When AlFeTh in Imma, no. 74 is calculated with r²SCAN, the shear modulus is 54 GPa and the elastic modulus (E) is 134 GPa. We ran r²SCAN+rVV10 on CaLa2Te4 in I-42d and found that its shear modulus is 26 GPa and its elastic modulus (E) is 66 GPa. We ran r²SCAN on orthorhombic magnesium tin nitride and found that its shear modulus is 67 GPa and its elastic modulus (E) is 171 GPa. We ran r²SCAN on MnCu<sub>4</sub>Se<sub>4</sub> in C2/m, no. 12 and found that its shear modulus is 21 GPa and its elastic modulus (E) is 56 GPa. Experimentally, CdTe (F-43m) has a shear modulus of 13.9 GPa (polycrystal) and a Young's modulus of 37 GPa (zincblende). We ran r²SCAN+rVV10 on zinc-blende cadmium telluride and found that its shear modulus is 14 GPa and its elastic modulus (E) is 37 GPa. When Au2I3Br in P-1 is calculated with r²SCAN+rVV10, the shear modulus is 5 GPa and the elastic modulus (E) is 13 GPa. We ran r²SCAN on ScNiGa5 in P4/mmm and found that its shear modulus is 49 GPa and its elastic modulus (E) is 126 GPa. We ran r²SCAN+rVV10 on LiRbS in P4/nmm, no. 129 and found that its shear modulus is 17 GPa and its elastic modulus (E) is 43 GPa. We ran r²SCAN+rVV10 on Hg<sub>3</sub>S<sub>2</sub>F<sub>2</sub> in I2<sub>1</sub>3, no. 199 and found that its shear modulus is 11 GPa and its elastic modulus (E) is 30 GPa. When CaCs<sub>2</sub>Br<sub>4</sub> in I4/mmm, no. 139 is calculated with r²SCAN+rVV10, the shear modulus is 7 GPa and the elastic modulus (E) is 19 GPa. We ran r²SCAN on SrMg2As2 in P-3m1 and found that its shear modulus is 40 GPa and its elastic modulus (E) is 95 GPa. When MnLaSi in P4/nmm, no. 129 is calculated with r²SCAN, the shear modulus is 41 GPa and the elastic modulus (E) is 100 GPa.